Computed values

DFT (r2SCAN) run on V2Ba3Li2O7Cl4 (C2/m) finished: chlorine 3p occupation number per atom = 5.8, normalized first moment of the occupied Cl 3p projected density of states about the VBM = -1.20 eV
DFT (r2SCAN) run on Ba2ZnP2O8 (C2/m) finished: oxygen 2p occupation number per atom = 5.2, normalized first moment of the occupied O 2p projected density of states about the VBM = -2.69 eV
r²SCAN+U run on Mo2TaO6 (P4_2nm) finished: tantalum 5d occupation number per atom = 2.3, normalized first moment of the occupied Ta 5d projected density of states about the VBM = -5.61 eV, molybdenum 4d occupation number per atom = 3.9, normalized first moment of the occupied Mo 4d projected density of states about the VBM = -3.53 eV, oxygen 2p occupation number per atom = 4.9, normalized first moment of the occupied O 2p projected density of states about the VBM = -4.41 eV
DFT (r2SCAN) run on FeLuB4 (Pbam) finished: boron 2p occupation number per atom = 2.5, B 2p-band center vs. E_F (occupied states) = -4.92 eV
DFT (r2SCAN) run on skutterudite Pt4LaGe12 finished: germanium 4s occupation number per atom = 1.5, Ge 4s-band center vs. E_F (occupied states) = -8.22 eV, germanium 4p occupation number per atom = 2.6, Ge 4p-band center vs. E_F (occupied states) = -3.21 eV
DFT (r2SCAN) run on Rh2RuTi (P4/mmm) finished: titanium 3d occupation number per atom = 2.8, Ti 3d-band center vs. E_F (occupied states) = -2.32 eV, ruthenium 4d occupation number per atom = 7.3, Ru 4d-band center vs. E_F (occupied states) = -2.53 eV, rhodium 4d occupation number per atom = 8.2, Rh 4d-band center vs. E_F (occupied states) = -2.96 eV
r²SCAN+rVV10 run on TaCu2AgSe4 (P-42m) finished: silver 4d occupation number per atom = 9.8, normalized first moment of the occupied Ag 4d projected density of states about the VBM = -4.01 eV, copper 3d occupation number per atom = 9.7, normalized first moment of the occupied Cu 3d projected density of states about the VBM = -2.28 eV, tantalum 5d occupation number per atom = 4.0, selenium 4p occupation number per atom = 4.6
r²SCAN+rVV10 run on C4H32Ca3O26P2 (P-1) finished: hydrogen 1s occupation number per atom = 0.4, normalized first moment of the occupied H 1s projected density of states about the VBM = -6.66 eV, carbon 2p occupation number per atom = 2.2, normalized first moment of the occupied C 2p projected density of states about the VBM = -5.19 eV, phosphorus 3p occupation number per atom = 1.3, normalized first moment of the occupied P 3p projected density of states about the VBM = -4.82 eV
DFT (r2SCAN) run on Ga2In2Mg (P4/mbm) finished: indium 5s occupation number per atom = 1.2, In 5s-band center vs. E_F (occupied states) = -4.73 eV, indium 5p occupation number per atom = 1.9, In 5p-band center vs. E_F (occupied states) = -3.64 eV, gallium 4s occupation number per atom = 1.3, Ga 4s-band center vs. E_F (occupied states) = -5.89 eV
r²SCAN+rVV10 run on C14H11DyN2O11 (P-1) finished: carbon 2p occupation number per atom = 2.5, normalized first moment of the occupied C 2p projected density of states about the VBM = -5.04 eV, oxygen 2p occupation number per atom = 4.8, normalized first moment of the occupied O 2p projected density of states about the VBM = -3.06 eV
r²SCAN+rVV10 run on C18H16N4Pt (C2/c) finished: nitrogen 2p occupation number per atom = 3.6, normalized first moment of the occupied N 2p projected density of states about the VBM = -3.25 eV, hydrogen 1s occupation number per atom = 0.7, normalized first moment of the occupied H 1s projected density of states about the VBM = -5.26 eV, platinum 5d occupation number per atom = 8.3, normalized first moment of the occupied Pt 5d projected density of states about the VBM = -2.56 eV
DFT (r2SCAN) run on Ga2Ni4Y2Ca (C2/m) finished: yttrium 4d occupation number per atom = 2.1, Y 4d-band center vs. E_F (occupied states) = -2.18 eV, nickel 3d occupation number per atom = 8.9, Ni 3d-band center vs. E_F (occupied states) = -1.88 eV, gallium 4s occupation number per atom = 1.3, Ga 4s-band center vs. E_F (occupied states) = -7.03 eV